Computed values

With r²SCAN, we obtain for La2Rh4Sn3Sb (P-4m2) an average atomic basin volume of lanthanum from Bader analysis of 22.6 Å^3, an average atomic basin volume of rhodium from Bader analysis of 22.1 Å^3, an average atomic basin volume of tin from Bader analysis of 20.9 Å^3 and an average atomic basin volume of antimony from Bader analysis of 22.2 Å^3. Calculations on Na2LiMgH5 (Cmc21, orthorhombic) with r²SCAN yield an average atomic basin volume of sodium from Bader analysis of 9.7 Å^3, an average atomic basin volume of lithium from Bader analysis of 3.7 Å^3, an average atomic basin volume of magnesium from Bader analysis of 6.1 Å^3 and an average atomic basin volume of hydrogen from Bader analysis of 15.2 Å^3. Calculations on La6Co3Bi (P21/m, monoclinic) with r²SCAN yield a heat of formation of -0.2 eV per atom. With r²SCAN, we obtain for Pt5Zn (C2/m, monoclinic) a shear modulus G of 73.0 GPa, an E-modulus of 199 GPa, a ν of 0.36, a density ρ of 19.2 g/cc, a bulk modulus B of 245 GPa and a universal elastic anisotropy (A_U) of 0.35. Calculations on Na2Fe(PO4)F (Pbcn) with r2SCAN+U shifted to the HSE06 gap yield a n_a(589 nm) of 1.61, a n (E ∥ b, λ = 589 nm) of 1.60 and an index of refraction along c at a wavelength of 589 nm of 1.61. With r2SCAN+rVV10, we obtain for C8H11FN6O7 (Cc, monoclinic) an average electron effective mass of 28.00 m_e. Calculations on NaYbP2S6 (P-1, triclinic) with r²SCAN yield a ⟨ε_2^inter⟩ (800–2500 nm) of 1.7. Calculations on YFe2C2 (Fddd, orthorhombic) with r²SCAN yield an average atomic basin volume of yttrium from Bader analysis of 13.6 Å^3, an average atomic basin volume of iron from Bader analysis of 9.9 Å^3 and an average atomic basin volume of carbon from Bader analysis of 11.0 Å^3. With r²SCAN, we obtain for Zr2InAl2 (P4/mbm) a heat of formation of -0.4 eV per atom. Calculations on CaSn(BO3)2 (R-3) with r²SCAN yield a main component V_zz of the EFG tensor at B of 2.76 ×10²¹ V/m², an EFG asymmetry parameter η at the B site of 0.00, a magnitude of the B quadrupole coupling constant of 2.71 MHz, a B NQR frequency ν_NQR (highest line) of 1.36 MHz, a main component V_zz of the EFG tensor at O of -7.50 ×10²¹ V/m² and an EFG asymmetry parameter η at the O site of 1. Calculations on Cs2InP (Amm2) with r2SCAN+rVV10 yield an E_hull of 75 meV per atom, a cohesive energy of 2.35 eV per atom and a density ρ of 4.21 g/cc. With r²SCAN, we obtain for Ca8PdAu2 (C2/m, monoclinic) a real permittivity ε′ at 633 nm of -7.7 and an optical dielectric constant (imaginary part, 633 nm) of 9.3.